Calculated properties

a-SiO2 with an OH site density of 4.1 sites/nm², MoCl5 adsorbed on a full inhibitor layer of trimethoxy(propyl)silane (bound by Si(nPr)(OMe)3 + H* → SiC5H13O2* + CH4O; 2.8 per nm²), 1.45 nm² cell, gas at 10 Pa / transition-state theory on rev-vdW-DF2//r2SCAN+rVV10 (remark: not checked against measurements; one patch of a glass that a learned potential made; the slab has a lower form; with estimated vibrations) / log10 of the fractional coverage of physisorbed or chemisorbed intact molecules in equilibrium with the gas at 400 °C, not counting reactions -10.0
a-HfO2 with an OH site density of 6.7 sites/nm², dimethylbis(methylcyclopentadienyl)hafnium adsorbed on a full inhibitor layer of aniline (bound by aniline + OH* → C6H6N* + H2O; 4.2 per nm²), 1.19 nm² cell, gas at 10 Pa / transition-state theory on ωB97M-V//r2SCAN+rVV10 (remark: not checked against measurements; crowded by its periodic images; one patch of a glass that a learned potential made; with estimated vibrations) / log10 of the fractional coverage of physisorbed or chemisorbed intact molecules in equilibrium with the gas at 250 °C, not counting reactions -7.0
a-Si3N4 with 4.3 NH2/nm² and 4.3 NH/nm², HfCl4 adsorbed, 1.16 nm² cell, gas at 10 Pa / transition-state theory on r2SCAN+rVV10 (remark: not checked against measurements; one patch of a glass that a learned potential made; the slab has a lower form) / log10 of the fractional coverage of physisorbed or chemisorbed intact molecules in equilibrium with the gas at 250 °C, not counting reactions 0.0
bare Ru(0001), tetrakis(dimethylamido)titanium adsorbed on a full inhibitor layer of butanethiol (bound by BuSH → C4H9S* + ½ H2; 5.7 per nm²), less one molecule per cell,, 1.57 nm² cell, gas at 10 Pa / transition-state theory on rev-vdW-DF2//r2SCAN+rVV10 (remark: not checked against measurements; with estimated vibrations) / log10 of the fractional coverage of physisorbed or chemisorbed intact molecules in equilibrium with the gas at 250 °C, not counting reactions -10.4
bare W(110), HfCl4 adsorbed on a full inhibitor layer of methanesulfonic acid (bound by MeSO3H → CH3SO3* + ½ H2; 6.1 per nm²), less one molecule per cell,, 1.48 nm² cell, gas at 10 Pa / transition-state theory on r2SCAN+rVV10 (remark: not checked against measurements; with estimated vibrations) / log10 of the fractional coverage of physisorbed or chemisorbed intact molecules in equilibrium with the gas at 250 °C, not counting reactions -2.4